the orthorhombic O₂Te (110) surface [Ima2, No. 46] (terminated by O over Te) was studied in r²SCAN, where its outer atoms move out from slab middle (O) equals -0.23 Å.
Within r2SCAN+rVV10, the monoclinic Se₃Sn₂Te (201̄) surface [Pm, No. 6] (terminated by Se over Sn and Te, from the bulk band edges) is found to have an ionization potential of 5.37 eV.
The (0001) surface of AgScP2Se6 [P-31c] (ending in 3 Se over P) was studied in r2SCAN+rVV10, where its theoretical gap at face equals 1.73 eV.
Within HSE06, P on In's site in zinc-blende InP [F-43m] (remark: shallow levels aren't counted) is found to have a highest stable charge of 2 e and a lowest stable charge of 0 e.